cubic In2 O7 Si2 in Fd-3m, no. 227, point defect Cr_Si, sublattice concentration 1/8
functional: DFT-HSE06
remark: doubtful
theoretical widest gap in the density of states around EF: 2.316 eV

In3GaN4 in P3m1
functional: DFT-r2SCAN
theoretical widest gap in the density of states around EF: 0.282 eV
theoretical energy of the lowest unoccupied state relative to the highest occupied state: 0.282 eV